## Al3PAs2 [P3m1]
DFT (PBE) results
volumetric mass density: 3.204 g/cc
average distance from each atom to its closest neighbor: 2.431 Å
unit-cell parameter a: 3.999 Å
cell length c: 9.797 Å
average Al-site bond length (4 nearest neighbors): 2.449 Å

## Sr2HfTiO6 [Fm-3m], +0.8% biaxial strain in the (001) plane
DFT (PBE) results
volumetric mass density: 6.160 g/cc
average distance from each atom to its closest neighbor: 2.164 Å
d$_{min}$(O–first shell): 1.958 Å
longest O–X distance (X = first-shell neighbor): 2.090 Å
perpendicular strain ε$_⊥$ along the (001) normal: -0.428 %

## cubic double perovskite WZnBa$_2$O$_6$, -2.4% [110] uniaxial strain
DFT (PBEsol) results
volumetric mass density: 7.849 g/cc
average distance from each atom to its closest neighbor: 2.115 Å
d$_{min}$(O–first shell): 1.924 Å
longest O–X distance (X = first-shell neighbor): 2.167 Å
average strain perpendicular to the loading direction: 0.766 %

## tetragonal ordered PbHf$_{0.5}$Ti$_{0.5}$O$_3$ [P4mm]
DFT (PBE) results
volumetric mass density: 8.853 g/cc
average distance from each atom to its closest neighbor: 2.078 Å
unit-cell parameter a: 4.029 Å
average Hf-site bond length (5 nearest neighbors): 2.039 Å

## NiO [P42/mnm]
DFT (PBE) results
volumetric mass density: 5.201 g/cc
average distance from each atom to its closest neighbor: 1.920 Å
unit-cell parameter a: 5.556 Å
cell length c: 3.090 Å
average Ni-site bond length (4 nearest neighbors): 1.946 Å
experiment: NiO (Fm-3m): density = 6.8 g/cm³ (crystallised)

## orthorhombic ordered Hf$_{0.5}$Zr$_{0.5}$SiO$_4$ [C222]
DFT (PBEsol) results
volumetric mass density: 5.546 g/cc
average distance from each atom to its closest neighbor: 1.830 Å
unit-cell parameter a: 5.254 Å
b: 9.844 Å
cell length c: 5.254 Å
average Si-site bond length (6 nearest neighbors): 1.834 Å

## hexagonal SiP$_2$O$_7$ [P6$_3$/m], P63 starting geometry
DFT (PBEsol) results
volumetric mass density: 2.862 g/cc
average distance from each atom to its closest neighbor: 1.550 Å
unit-cell parameter a: 4.739 Å
cell length c: 12.05 Å
d$_{min}$(Si–any atom): 1.769 Å
experiment: SiP2O7 (AIII, monoclinic, P21/c): density = 3.046 g/cm³ (single crystal, X-ray density, X-ray diffraction)

## hexagonal ordered WS$_{1.5}$Se$_{0.5}$ [P$\bar{6}$m2], P$\bar{6}$m2 site ordering, fraction of unlike pairs = 15%
PBE+D3(BJ) results
volumetric mass density: 8.351 g/cc
average distance from each atom to its closest neighbor: 2.440 Å
unit-cell parameter a: 3.183 Å
cell length c: 24.60 Å

## trigonal PtCdSe$_2$ [P$\bar{3}$m1]
DFT (PBE) results
volumetric mass density: 7.474 g/cc
average distance from each atom to its closest neighbor: 2.813 Å
unit-cell parameter a: 3.740 Å
cell length c: 8.538 Å
average Cd-site bond length (8 nearest neighbors): 3.671 Å

## trigonal Zn$_2$MgS$_3$ [P3m1]
DFT (PBEsol) results
volumetric mass density: 3.424 g/cc
average distance from each atom to its closest neighbor: 2.338 Å
unit-cell parameter a: 3.852 Å
cell length c: 9.482 Å
average S-site bond length (4 nearest neighbors): 2.363 Å

## ZrVCSi [R3m]
r2SCAN meta-GGA results
volumetric mass density: 5.441 g/cc
average distance from each atom to its closest neighbor: 2.259 Å
unit-cell parameter a: 3.144 Å
cell length c: 19.50 Å
average V-site bond length (3 nearest neighbors): 2.074 Å

## trigonal Li$_{13}$Ge$_5$ [P$\bar{3}$m1]
r2SCAN meta-GGA results
volumetric mass density: 2.815 g/cc
average distance from each atom to its closest neighbor: 2.587 Å
unit-cell parameter a: 4.416 Å
cell length c: 15.84 Å
d$_{avg}$ (Ge site to first-shell neighbours): 2.835 Å

## NaH [Fm-3m], +2% biaxial strain in the (001) plane
DFT (PBE) results
volumetric mass density: 1.369 g/cc
average distance from each atom to its closest neighbor: 2.391 Å
d$_{min}$(Na–first shell): 2.391 Å
longest Na–X distance (X = first-shell neighbor): 2.467 Å
perpendicular strain ε$_⊥$ along the (001) normal: -1.148 %
experiment: unstrained NaH (rock-salt, Fm-3m): density = 1.4 g/cm³

## orthorhombic Sn$_2$AuAg$_5$ [Pmm2]
r2SCAN meta-GGA results
volumetric mass density: 10.73 g/cc
average distance from each atom to its closest neighbor: 2.939 Å
unit-cell parameter a: 4.806 Å
b: 5.951 Å
cell length c: 5.271 Å
average Au-site bond length (12 nearest neighbors): 2.991 Å

## rhombohedral As$_8$Te$_9$ [R$\bar{3}$m]
PBE+D3(BJ) results
volumetric mass density: 6.536 g/cc
average distance from each atom to its closest neighbor: 2.829 Å
unit-cell parameter a: 4.027 Å
cell length c: 94.86 Å
d$_{avg}$ (As site to first-shell neighbours): 2.858 Å

## Y3Sc2InSb6 [P3m1]
r2SCAN meta-GGA results
volumetric mass density: 5.897 g/cc
average distance from each atom to its closest neighbor: 3.014 Å
unit-cell parameter a: 4.296 Å
cell length c: 21.18 Å
average Sb-site bond length (6 nearest neighbors): 3.045 Å